| Crystal | System | Method | Remark | Result |
|---|---|---|---|---|
| clean (110) surface of copper | reaction C4H9S* → C4H9* + S* at a full inhibitor layer of butanethiol (bound by BuSH → C4H9S* + ½ H2; 5.6 per nm²), supercell area of 1.08 nm² | rev-vdW-DF2//r2SCAN+rVV10 | r2SCAN+rVV10 missed its lab check on layers' densities and losses; other bonds change too | activation barrier 1.16 eV |
| (111)-oriented TiN terminated by a full monolayer of NH instead of the next plane of nitrogen | reaction Mo(CO)6 → Mo(CO)5* + CO, cell footprint 0.93 nm², gas pressure set to 10 Pa | transition-state theory on rev-vdW-DF2//r2SCAN+rVV10 | this method missed its lab check on sticking probabilities; a lower path may exist | log10 of the site-normalised net rate (s⁻¹) at 150 °C, parallel reactions not considered -10.6; log10 of the site-normalised net rate (s⁻¹) at 250 °C, parallel reactions not considered -8.4; log10 of the site-normalised net rate (s⁻¹) at 350 °C, parallel reactions not considered -6.8; log10 of the site-normalised net rate (s⁻¹) at 450 °C, parallel reactions not considered -5.7 |
| OH-terminated amorphous HfO2 (6.7 OH nm⁻²) | Ge2H6 adsorbed, supercell area of 1.19 nm² | r2SCAN+rVV10 | not checked against measurements; one patch of a glass that a learned potential made | E_ads of the molecule (negative = bound) -0.62 eV |
| amorphous SiO2 with a methylated surface, used as a model of SiOCH, having 2.8 Si-CH3 and 1.4 OH per square nanometer | reaction [C9H17N2]* + Ru(tmm)(CO)3 → [C9H17N2]Ru(tmm)(CO)2* + CO (Ru(tmm)(CO)3 = tricarbonyl(trimethylenemethane)ruthenium) at a full inhibitor layer of 1,3-diisopropylimidazol-2-ylidene (bound by IiPr + H* → C9H17N2*; 0.7 per nm²), cell footprint 1.45 nm², gas pressure set to 10 Pa | transition-state theory on ωB97M-V//r2SCAN+rVV10 | not checked against measurements; a higher saddle may lie on the way; a product has no bond to the surface, and might desorb; an upper limit; from a constrained structure, not a true saddle; one patch of a glass that a learned potential made; the slab may have a lower form; with estimated vibrations | log10 of the back-reaction rate constant in s⁻¹ at 250 °C 5.2 |
| clean (110) surface of tungsten | W(CO)6 adsorbed on a full inhibitor layer of aniline (bound by aniline → C6H6N* + ½ H2; 2.7 per nm²), less one molecule per cell,, cell footprint 1.48 nm², gas pressure set to 10 Pa | transition-state theory on optB88-vdW//r2SCAN+rVV10 | not checked against measurements; with estimated vibrations | log10 of the equilibrium site occupancy (fraction of sites) by the intact molecule at 250 °C, neglecting reactions -9.3 |
| clean (0001) surface of ruthenium | reaction C8H17S* + H2 → OctSH + H* at a full inhibitor layer of 1-octanethiol (bound by OctSH → C8H17S* + ½ H2; 5.7 per nm²), supercell area of 1.57 nm² | r2SCAN+rVV10 | this method missed its lab check on layers' densities and losses | energy of the adsorbed products relative to the separated reactants 0.52 eV; reaction energy including product desorption, relative to the separated reactants 2.80 eV; byproduct desorption energy, E_des 2.27 eV |
| amorphous Al2O3 with 7.2 OH per nm² | reaction C8H11O2Si* + H2 → C8H12O2Si + H* at a full inhibitor layer of trimethoxy(phenyl)silane (bound by SiPh(OMe)3 + H* → SiC8H11O2* + CH4O; 1.8 per nm²), 1.11 nm² cell | rev-vdW-DF2//r2SCAN+rVV10 | r2SCAN+rVV10 missed its lab check on layers' densities and losses; a higher saddle may lie on the way; one patch of a glass that a learned potential made; the slab has a lower form | activation energy Ea referenced to the adsorbed state 2.00 eV; energy of the transition state with respect to the separated reactants 1.92 eV |